First-principles data

Calculations on the band of the Al-C stretch of CH3 bonded to Al and Mo (mixed with the Mo-C stretch of CH3 bonded to Al and Mo; one mode per cell) at the reacting site after the step AlMe3 → AlMe2* + Me* on bare Mo(110) (1.1 nm² cell) with rev-vdW-DF2 (remark: the product may have lower forms) yield a mean internuclear distance r of the bonds taking part in the stretch of 2.111 Å. Calculations on an O atom (bonded to 2 In and 1 Ga; 2.82 Å from the defect) at an O vacancy (charge +2; the missing O was bonded to 3 In; nearest metals In at 2.2 Å, In at 2.3 Å, In at 2.4 Å, Ga at 3.6 Å and Ga at 3.8 Å) in indium gallium oxide (amorphous, 3 In per 1 Ga) with LAK on r2SCAN geometries (remark: such values missed their lab check; a learned potential made the glass; includes a lasting rearrangement of the glass) yield a nuclear quadrupole coupling constant C_Q of ¹⁷O of 5.87 MHz. Calculations on the Er_{Sr} defect in orthorhombic SrBi2Ta2O9 in Cmc2_1 with r2SCAN with HSE06 band edges (remark: a further charge may be stable; this method missed its lab check) yield a max. stable charge state q of 1 e and a minimum stable charge state of 0.00 e. With r²SCAN, we obtain for a Zn atom (bonded to 4 O; 2.72 Å from the defect) at an O vacancy (charge 0; the missing O was bonded to 1 Ga and 2 Zn; nearest metals Zn at 1.6 Å, Zn at 1.6 Å, Ga at 2.4 Å, Zn at 2.7 Å and Zn at 2.8 Å) in gallium zinc oxide (amorphous, 1 Ga per 5 Zn) (remark: not checked against measurements; a learned potential made the glass; with the core hole its sign may differ) a Zn 1s BE shift (initial state only) vs. mean Zn BE of the defect-free film of -0.19 eV and a defect-induced initial-state shift in the Zn 1s binding energy of the same atom of 0.12 eV. With r2SCAN with a full core hole, we obtain for an O atom (of a hydroxyl; neighbours Zn at 1.91 Å (which has 4 O), In at 2.18 Å (6 O); H at 0.973 Å; 0.97 Å from the defect) at interstitial H (charge +1; as a hydroxyl; nearest metals Zn at 2.4 Å, Ga at 2.6 Å, In at 2.7 Å, Ga at 2.9 Å and Ga at 3.3 Å) in amorphous multicomponent oxide with In, Ga and Zn cations in a mole ratio of 1:4:1 (1 eV smearing, energy calibration from the experimental ZnO peak position) (remark: such values missed their lab check; a learned potential made the glass) an O K-edge absorption threshold (taken at a cross-section of 0.25 Mb) of 533.64 eV, an O K-edge XAS centroid (528–548 eV) of 539.14 eV, an O K-edge XAS peak position (1st of 2 peaks) of 535.7 eV and a photon energy of O K-edge absorption peak 2 of 2 of 539.0 eV. With RPBE on r2SCAN geometries, we obtain for the Re_{Al} defect in ScAl in Pm-3m (rich limits from the elemental reference phases or the onset of spontaneous vacancy formation, neglecting secondary compound phases) (remark: not checked against measurements) a solution energy of Re under Sc-rich conditions, relative to bulk Re of -0.96 eV and a solution energy of Re under Al-rich conditions, relative to bulk Re of -0.09 eV. With r²SCAN, we obtain for an In atom (with a share of the trapped electrons; neighbours O at 2.12, 2.13, 2.13 and 2.51 Å; nearest metal Ga at 2.53 Å; 3.01 Å from the defect) at interstitial H (charge -1; as a hydroxyl; nearest metals Ga at 2.2 Å, Ga at 2.4 Å, In at 2.7 Å, In at 3.0 Å and Ga at 3.2 Å) in amorphous In-Ga oxide (In:Ga = 1:5) (remark: a learned potential made the glass; metals trap two of the electrons, and in HSE06 such forms are almost never as stable as charge +1; includes a lasting rearrangement of the glass) an increase in s-electron count within the atomic sphere relative to the same atom without the defect of 0.15. With DD-PBE0 on HSE06 geometries, we obtain for Zr on Al's site next to Zr on Al's site in α-Al2O3 in R-3c (charge +1, spin 1/2, about D3 symmetry, nucleus: Zr with 6 O at 2.02 to 2.16 Å, part of the defect and with the most spin, mean of 2 alike) (remark: hardly checked against measurements for such a metal; much of the isotropic part may be the PAW potential's error; the isotropic part is numerically unsure by about 3 MHz; the orbital term is left out, and may be large; the isotropic part lacks core polarization) an a_iso(⁹¹Zr) of 39.6 MHz. With r²SCAN, we obtain for a Ta atom (bonded to 5 C at 2.14 to 2.33 Å; 2.2 Å from the defect's centre; in the electrode's outer plane) at an O vacancy (2.1 Å into the monoclinic HfO2(001) from the electrode's outer plane) in a stack of TaC(001)/monoclinic HfO2(001)/TaC(001) (remark: one small model of the interface; the stack has a lower, rebuilt form; atoms move off their sites) a Ta Bader charge (ground state) of 1.71 e. With r²SCAN, we obtain for the bound vacancy–argon pair in Ta in Im-3m (Ar at a site neighboring 9 Ta) a lowest of the three local vibrational mode energies of Ar (host atoms fixed) of 19 meV, an Ar vibrational energy ħω (middle of three modes, frozen host lattice) of 19 meV and a ħω_max of the three Ar modes (fixed host) of 20 meV. With dielectric-dependent range-separated hybrid r2SCAN, we obtain for hafnium substituting for molybdenum next to one hydrogen adatom in free-standing monolayer 2H-MoTe2 (remark: the same atoms are lower as another defect; such values missed their lab check) an ε(0/-) − Ev of 0.81 eV, an Ec − ε(0/-) of 1.10 eV and a (0/-1) charge transition level relative to the vacuum level of -4.59 eV. Calculations on S on Si's site next to interstitial F in diamond cubic Si in Fd-3m (charge 0, C1 but nearly Cs symmetry, local vibrational mode: the only one, mainly a stretch of Si-F) with r²SCAN (remark: a nearby empty level may soften the modes too much) yield a change in harmonic wavenumber when one silicon-28 atom 1.62 Å from the defect's fluorine is replaced by silicon-30 of -9.9 cm^-1. Calculations on a top Sc atom (originally bonded to 6 F) carrying 1 CO on six-coordinated surface site of ScF3(100) (simulation cell with a 1.62 nm² cross-section parallel to the surface) with r2SCAN+rVV10 (remark: a state may be metastable) yield a Bader charge on Sc of 2.27 e, a net Bader charge of all ligands of 0.05 e, an outward displacement of the Sc atom of -0.29 Å, a shortest bond length between the Sc atom and the surface of 2.03 Å and a number of remaining Sc–surface bonds of 6. Calculations on Cd migration by the vacancy mechanism in Mo3Al in Pm-3n (on Mo's site, paired with a vacancy of Mo, rich limits set by the pure elements or spontaneous vacancies, ignoring other compounds) with PBEsol on r2SCAN geometries (remark: the same calculation in r2SCAN missed its lab check; an upper bound; diffusion in real samples may be far faster) yield a Mo-rich activation energy for diffusion via equilibrium vacancies of 5.74 eV and an Al-rich activation energy for diffusion via equilibrium vacancies of 5.42 eV. With DD-r2SCAN + one-dimensional multiphonon theory with HSE06 coupling, we obtain for a vacancy of O in cubic Sc2O3 in Ia-3 (net spin 0 μB at charge 0 and 1 μB at charge -1) (remark: such values missed their lab check badly, and real capture can be far faster) a direct MPE electron capture cross section at 300 K (initial charge 0) of 3.8e-14 cm². With B2GP-PLYP-D3(BJ)//ωB97X-D3(BJ), we obtain for the gas-phase ion-pair formation e⁻ + SbMe2(OSiMe3) → SbMe(OSiMe3)⁺ + CH3⁻ + e⁻ (remark: not checked against measurements) a thermochemical threshold at 0 K of 9.53 eV.